formula, system, theory, remark, result
the reaction CH2CF2* → CHCF2* + H* on Ir(111), -, harmonic transition-state theory on rev-vdW-DF2, this method missed its lab check on barriers, "log₁₀ of the forward rate constant kf (s⁻¹) at 200 °C 10.4; log₁₀ of the forward rate constant kf (s⁻¹) at 300 °C 10.8; log₁₀ of the forward rate constant kf (s⁻¹) at 400 °C 11.1; common logarithm of the rate constant of the back reaction in s⁻¹ per site, at 300 °C and unit coverages 8.5; log10 of the reactive sticking coefficient at 300 °C 0.0"
*IrCl(CO)₃ + *H → *Ir(CO)₃ + *HCl on the mixed Al/Ir-terminated IrAl(110) surface, -, harmonic transition-state theory on r2SCAN+rVV10//rev-vdW-DF2, the same calculation in rev-vdW-DF2 missed its lab check on barriers; an earlier saddle may be higher, "log10 k_fwd (s⁻¹ per site, unit coverages) at 200 °C 1.7; log10 k_fwd (s⁻¹ per site, unit coverages) at 300 °C 3.9; log10 k_fwd (s⁻¹ per site, unit coverages) at 400 °C 5.4; common logarithm of the rate constant of the back reaction in s⁻¹ per site, at 300 °C and unit coverages 11.1"
dissociation step *AlH₂(CH₂CHCH₂) → *AlH₂ + *CH₂CHCH₂ on the (110) facet of CoAl terminated by both Al and Co, -, harmonic transition-state theory on RPBE//rev-vdW-DF2, -, "log₁₀ of the forward rate constant kf (s⁻¹) at 200 °C 0.1; log₁₀ of the forward rate constant kf (s⁻¹) at 300 °C 2.0; log₁₀ of the forward rate constant kf (s⁻¹) at 400 °C 3.3; common logarithm of the rate constant of the back reaction in s⁻¹ per site, at 300 °C and unit coverages 4.6; log10 of the reactive sticking coefficient at 300 °C 0.0"
RuF₅(a) + SiI₃(a) → RuF₄(a) + SiFI₃(a) step at the ruthenium/silicon-terminated (110) plane of RuSi with the CsCl crystal structure, -, harmonic transition-state theory on RPBE//rev-vdW-DF2, "only an estimate, as no saddle converged; further bonds break past the saddle", "log10 k_fwd (s⁻¹ per site, unit coverages) at 200 °C -1.0; log10 k_fwd (s⁻¹ per site, unit coverages) at 300 °C 1.0; log10 k_fwd (s⁻¹ per site, unit coverages) at 400 °C 2.3; common logarithm of the rate constant of the back reaction in s⁻¹ per site, at 300 °C and unit coverages 8.6"
cyclo[C(CH₂CH₃)(SiI₂)CHCHCHCH]* → EtCp* + SiI₂* on Si-terminated NiSi₂(111), -, harmonic transition-state theory on RPBE//rev-vdW-DF2, a reactant or product has no intact minimum, log₁₀ of the forward rate constant kf (s⁻¹) at 200 °C 8.1; log₁₀ of the forward rate constant kf (s⁻¹) at 300 °C 9.3; log₁₀ of the forward rate constant kf (s⁻¹) at 400 °C 10.1
the reaction acac* → CH3C(O)CHC(CH2)O* + H* on Ru(10-11), acac: acetylacetonate, harmonic transition-state theory on rev-vdW-DF2, this method missed its lab check on barriers, "log₁₀ of the forward rate constant kf (s⁻¹) at 200 °C 12.3; log₁₀ of the forward rate constant kf (s⁻¹) at 300 °C 12.4; log₁₀ of the forward rate constant kf (s⁻¹) at 400 °C 12.5; common logarithm of the rate constant of the back reaction in s⁻¹ per site, at 300 °C and unit coverages 6.8"
dissociation of adsorbed SiCl₃I into adsorbed SiCl₂I and an adsorbed Cl atom on Si-terminated IrSi(011) (axes b < a < c), -, harmonic transition-state theory on rev-vdW-DF2, this method missed its lab check on barriers; further bonds break past the saddle, "log₁₀ of the forward rate constant kf (s⁻¹) at 200 °C 6.3; log₁₀ of the forward rate constant kf (s⁻¹) at 300 °C 7.4; log₁₀ of the forward rate constant kf (s⁻¹) at 400 °C 8.1; common logarithm of the rate constant of the back reaction in s⁻¹ per site, at 300 °C and unit coverages -7.9; log10 of the reactive sticking coefficient at 300 °C -4.1"
reaction Mo(CH2CHCH2)(Cp)* → Mo(Cp)* + CH2CHCH2* on Mo(111), -, harmonic transition-state theory on rev-vdW-DF2, "this method missed its lab check on barriers; the barrier may be too low, as DFT didn't follow the whole path", "log₁₀ of the forward rate constant kf (s⁻¹) at 200 °C 10.5; log₁₀ of the forward rate constant kf (s⁻¹) at 300 °C 11.0; log₁₀ of the forward rate constant kf (s⁻¹) at 400 °C 11.3; common logarithm of the rate constant of the back reaction in s⁻¹ per site, at 300 °C and unit coverages 5.6"
SiHF₂* → SiF₂* + H* on the Si-terminated NbSi₂(101̄2) surface, -, harmonic transition-state theory on r2SCAN+rVV10//rev-vdW-DF2, the same calculation in rev-vdW-DF2 missed its lab check on barriers, "log₁₀ of the forward rate constant kf (s⁻¹) at 200 °C 11.1; log₁₀ of the forward rate constant kf (s⁻¹) at 300 °C 11.5; log₁₀ of the forward rate constant kf (s⁻¹) at 400 °C 11.8; common logarithm of the rate constant of the back reaction in s⁻¹ per site, at 300 °C and unit coverages 8.8"
the reaction cyclo[CCCHCHCH]* → CCHCHCHC* on Mo/Si-terminated tetragonal MoSi2(110), -, harmonic transition-state theory on RPBE//rev-vdW-DF2, a much lower path may exist, log₁₀ of the forward rate constant kf (s⁻¹) at 200 °C -1.7; log₁₀ of the forward rate constant kf (s⁻¹) at 300 °C 1.2; log₁₀ of the forward rate constant kf (s⁻¹) at 400 °C 3.3; decadic logarithm of the backward rate coefficient in s⁻¹ at 300 °C 3.7
the reaction Mo(N(CH3)2)3* → Mo(N(CH3)2)2* + N(CH3)2* on Si-terminated Mo3Si(110), -, harmonic transition-state theory on RPBE//rev-vdW-DF2, -, "log₁₀ of the forward rate constant kf (s⁻¹) at 200 °C 10.1; log₁₀ of the forward rate constant kf (s⁻¹) at 300 °C 10.7; log₁₀ of the forward rate constant kf (s⁻¹) at 400 °C 11.1; common logarithm of the rate constant of the back reaction in s⁻¹ per site, at 300 °C and unit coverages 7.0"
reaction SiHOC(CH3)(CHC(CH3)(O))* → SiOC(CH3)(CHC(CH3)(O))* + H* on Ni/Si-terminated NiSi(010) (axes b < a < c), -, harmonic transition-state theory on RPBE//rev-vdW-DF2, -, "log₁₀ of the forward rate constant kf (s⁻¹) at 200 °C 11.3; log₁₀ of the forward rate constant kf (s⁻¹) at 300 °C 11.7; log₁₀ of the forward rate constant kf (s⁻¹) at 400 °C 11.9; common logarithm of the rate constant of the back reaction in s⁻¹ per site, at 300 °C and unit coverages 7.8"